First-principles data

With r2SCAN, we obtain for a (001)-oriented ThRh2Ge2 surface (I4/mmm) a surface energy σ of 1.43 J m⁻².
Calculations on Ag3CrGe12Te16 (R3m) with r2SCAN yield a density ρ of 6.34 g/cm3, an energy relative to competing phases of 52 meV per atom, an energy of cohesion of 3.03 eV/atom and a N(EF) of 0.25 per eV per atom.
Calculations on the point defect H_i in Be3SeS2 (Cmc21) with the study of a defect (r2SCAN, against HSE06's band edges) yield a defect formation energy at mid-gap under the most favorable growth conditions of 2.07 eV.
Calculations on B2O3-II with HSE06 yield a calculated direct band gap of 10.89 eV and a density ρ of 3.11 g/cm3. In the lab, it shows a density of 3.11 g/cm³ (B2O3-II).
With r2SCAN+D4, we obtain for Bi3Sb2I2F13 (Cc) a calculated direct band gap of 3.25 eV and a calculated electronic band gap Eg with SOC included of 2.02 eV.
With r2SCAN, we obtain for a (100)-oriented Hf2V2O9 surface (Cmce) a surface energy σ of 0.47 J m⁻².
With r2SCAN, we obtain for Na8SnO6 (R-3) an average volume per atom of 12.6 Å3/atom.
Calculations on Co15Cr(TeO3)8F16 (P1) with r2SCAN+U yield a G-modulus of 42 GPa and a tensile modulus of 107 GPa.
Calculations on a (110)-oriented TiNi12In2Ga13 surface (F-43m) with RPBE (remark: relaxed again to a volume 8% larger than its try's) yield a C adsorption energy (RPBE) of 2.62 eV.
Calculations on Zr3Fe5Al (C2/m) with r2SCAN yield a density ρ of 7.04 g/cm3, an energy relative to competing phases of 21 meV per atom, an energy of cohesion of 5.14 eV/atom and a N(EF) of 0.64 per eV per atom.
With r2SCAN+rVV10, we obtain for the neutral point defect v_Al in Al4Sb3As (P63mc) a change in net magnetic moment per vacancy of 1.22 Bohr magnetons.
Calculations on Cs2CaZrTe4 (P2/m) with r2SCAN yield a G-modulus of 16 GPa and a tensile modulus of 41 GPa.
With r2SCAN, we obtain for Zn8Hf12N9 (P-3) a magnetic moment of 0.00 μB/atom.
With r2SCAN, against HSE06's band edges, we obtain for interstitial Cl in ScAlO3 perovskite (Pnma) an EC − ED of 3.66 eV, an EA − EV of 2.92 eV and a trap depth of the deepest defect level, relative to the nearest band edge of 2.92 eV.
Calculations on Fe3ZnC (R-3m) with r2SCAN yield a B0 of 161 GPa.
Calculations on BiCuCl4 (P21/c) with r2SCAN yield an average volume per atom of 27.7 Å3/atom.
Calculations on Mg3Cr2F12 (P21/c) with r2SCAN yield an average volume per atom of 11.4 Å3/atom.
With r2SCAN+rVV10, we obtain for Zn2NiAl4Ge4S12 (I-42m) a magnetic moment of 0.00 μB/atom.
Calculations on Ta2Te (P4/nmm) with r2SCAN yield a G-modulus of 21.5 GPa and a tensile modulus of 56.9 GPa.
With r2SCAN, we obtain for Ti12GeW2O32 (Fmmm) a r2SCAN high-frequency relative permittivity of 6.33.
Calculations on Zr2AlN MAX phase with r2SCAN yield a G-modulus of 105 GPa and a tensile modulus of 255 GPa.
With r2SCAN+rVV10, we obtain for a (001)-oriented BaIr2Ge2 surface (I4/mmm) an E_vac − EF of 1.55 eV.
With r2SCAN, we obtain for the neutral point defect v_Ga in Li5GaGe2O8 (P21) (Ga-rich) a formation energy of 9.72 eV.
With r2SCAN+rVV10, we obtain for As2S9 (C2221) a magnetic moment of 0.00 μB/atom.